First-principles data

Cu2InAlSe3S(100) in P1, #1, Se termination above In, Se and Al, from the bulk band edges by DFT-r2SCAN -> ionization potential (IP) 5.27 eV